| formula | case | method | remark | electronic energy of the post-reaction complex with respect to the separated reactants [kJ mol⁻¹] |
|---|---|---|---|---|
| cleavage of the Hf–O bond by aqueous HF2⁻ in the HfF3-OHf(OH)3 cluster model of HfO2 | with 3 extra explicit water molecules and 1 M etchant, route where the new group first attaches to the metal | ωB97M-V/SMD//B3LYP-D4 | this method missed its lab check; includes the metal's uptake of water; the metal may hold too few waters; forms with a further bridge, which can be much lower, were left out | -273.9 |
| Si–N bond rupture upon H3PO4 attack on the silicon nitride model compound SiF3-N(SiH3)2 in aqueous media | associative attack at 1 molar etchant, with 4 more water molecules included explicitly | ωB97M-V/SMD//B3LYP-D4 | this method missed its lab check | -78.7 |